Calculated properties

- luzonite Ga3AlAs4 (space group P-43m), interstitial Li, an ordered alloy: r2SCAN meta-GGA Q_Bader(Li), q = +1 0.87 e